rev-vdW-DF2 run on splitting of adsorbed CH3C(CH3)N into adsorbed CH3C(CH2)N and one hydrogen adatom on the silicon-terminated (10-11) plane of hexagonal MoSi2 (remark: not checked against measurements) finished: reaction energy at infinite separation of the adsorbed species = 0.09 eV
RPBE run on interstitial C at the (111) twin boundary in MnP-type NiSi, one solute atom per 1.14 nm² (remark: not checked against measurements) finished: lowest segregation energy relative to an interstitial site in bulk NiSi (negative = favored) = -1.47 eV
RPBE//rev-vdW-DF2 run on the reaction Ta(N(CH3)2)5(g) + 2/3 Si3H8(g) → TaSi2(s) + 5 CH3NCH2(g) + 31/6 H2(g) (remark: this method missed its lab check, putting depositions too far uphill) finished: reaction energy (electronic) = 3.67 eV, reaction free energy at 200 °C with each gas at 1 bar = -2.94 eV, reaction free energy at 300 °C with each gas at 1 bar = -4.11 eV, reaction free energy at 400 °C with each gas at 1 bar = -5.28 eV
DFT-r2SCAN run on o-hafnium oxide [Pca21], diffusion of the N_O-Va_O complex, path: the lowest for long-range travel along one line, charge +1 (remark: a rival form or path lies close; not checked against measurements) finished: diffusion barrier at -1.5% volume change under isotropic (hydrostatic) strain = 1.279 eV, diffusion barrier at +1.5% volume change under isotropic (hydrostatic) strain = 1.209 eV, diffusion barrier at -2% equibiaxial strain in the (001) plane = 1.767 eV, diffusion barrier at +2% equibiaxial strain in the (001) plane = 0.714 eV, hopping barrier at ε = -1% under uniaxial stress σ ∥ [100] = 1.315 eV, hopping barrier at ε = +1% under uniaxial stress σ ∥ [100] = 1.174 eV